Simulation summary

## tetragonal InGaN2 (I-42d, no. 122), (110) surface, film thickness 5.1 Å
PET-OMAD-S (machine-learned potential) results
surface energy σ: 1.66 J/m2

## rock-salt CdO, (110) surface, film thickness 6.6 Å
DFT (r2SCAN) results
surface energy σ: 1.45 J/m2
experimental value: CdO (Fm-3m): mean surface energy = 0.5 J/m² (rough surface enthalpy from heat of dissolution of powder, heat of solution calorimetry)